DFT results

Within r2SCAN, Ra3SiO5 (I4/mcm) is found to have a bulk modulus of 76 GPa.

the calcium beryllium nitride CaBe5N4 (I-4) was studied in r2SCAN, where its formation energy equals -1.14 eV per atom.

The (011) surface of CoAl (Imma) was studied in r2SCAN, where its surface energy equals 2.23 J/m².

Mg2SbN3 (C2/m) was studied in r2SCAN, where its density equals 5.49 g/cm³, its energy above competing phases equals -17 meV/atom and its cohesive energy equals 3.92 eV/atom.

Within r2SCAN+rVV10, NaMgScGe2Se6 (P312) is found to have a density of 4.24 g/cm³, an energy above competing phases of 16 meV/atom and a cohesive energy of 3.92 eV/atom.

Within r2SCAN+rVV10, AlAsS3 (C2/m) is found to have a density of 3.04 g/cm³, an energy above competing phases of 51 meV/atom and a cohesive energy of 3.86 eV/atom.

the cesium silver telluride Cs3AgTe (Pnma) was studied in r2SCAN+rVV10, where its bulk modulus equals 9 GPa.

Within r2SCAN+rVV10, IrCuSn2 intermetallic (P-3m1) is found to have a density of 10.81 g/cm³, a cohesive energy of 4.83 eV/atom and a states at Fermi level of 0.417 per eV per atom.